Computed values

crystal & space group & system & method & result \\
\hline
NaMgVO4 & Cmcm & uniaxial ε_[001] = +2%, ε⊥ = 0 & PET-OMAD-S (machine-learned potential) & energy relative to the unstrained cell 2.428 meV/atom; uniaxial stress, positive in tension 3.161 GPa \\
Ca4PBiO & I4mm & (100) in-plane biaxial strain of -0.5% & DFT-PBE & energy relative to the unstrained cell 0.401 meV/atom; mean in-plane stress, positive in tension -0.526 GPa \\